First-principles data

At the DFT-r2SCAN level, HfTiGe₂Si₂ (C2, No. 5) shows a d_min(Ti–first shell) of 2.646 angstrom and a maximum distance from Ti to its first-shell neighbors of 3.331 angstrom.
According to DFT-r2SCAN, TiO₂-B has a d_min(Ti–first shell) of 1.770 angstrom and a maximum distance from Ti to its first-shell neighbors of 2.130 angstrom.
According to DFT (LDA), TiPdNi2Si4 (Pm) has a d_min(Ti–first shell) of 2.494 angstrom and a maximum distance from Ti to its first-shell neighbors of 2.954 angstrom.
According to DFT-PBEsol, ZrTi3Si4 (Pm) has a d_min(Ti–first shell) of 2.548 angstrom and a maximum distance from Ti to its first-shell neighbors of 2.832 angstrom.
At the DFT-PBEsol level, TiPtSi2 (P21/m) shows a d_min(Ti–first shell) of 2.522 angstrom and a maximum distance from Ti to its first-shell neighbors of 2.973 angstrom.
According to DFT-r2SCAN, Hf₂ZrTiSi₄ (Pm, No. 6) has a d_min(Ti–first shell) of 2.627 angstrom and a maximum distance from Ti to its first-shell neighbors of 2.804 angstrom.
At the DFT-PBEsol level, Zr₂TiNiSi₄ (Pm, No. 6) shows a d_min(Ti–first shell) of 2.545 angstrom and a maximum distance from Ti to its first-shell neighbors of 2.728 angstrom.
At the DFT-PBEsol level, HfTi₂NbN₄ (P2/m, No. 10) shows a d_min(Ti–first shell) of 2.124 angstrom and a maximum distance from Ti to its first-shell neighbors of 2.132 angstrom.
At the PBE+D3(BJ) level, TiMoS₄ (P2/m, No. 10) shows a d_min(Ti–first shell) of 2.401 angstrom and a maximum distance from Ti to its first-shell neighbors of 2.406 angstrom.
According to DFT-r2SCAN, TiWO₅ (Pm, No. 6) has a d_min(Ti–first shell) of 1.860 angstrom and a maximum distance from Ti to its first-shell neighbors of 2.139 angstrom.
According to DFT-PBEsol, HfTi3O8 (Cm) has a d_min(Ti–first shell) of 1.761 angstrom and a maximum distance from Ti to its first-shell neighbors of 2.178 angstrom.
At the DFT-PBEsol level, TiTaSi4 (C2/m) shows a d_min(Ti–first shell) of 2.569 angstrom and a maximum distance from Ti to its first-shell neighbors of 2.830 angstrom.